Calculated properties

BCl₃ adsorbed on the clean Re(0001) surface, not dissociated, surface concentration 0.95E14 cm-2
functional: rev-vdW-DF2
remark: at best metastable, as a reacted form is lower in r2SCAN+rVV10
minimum Cl-Re distance between adsorbate Cl and surface Re: 2.55 Å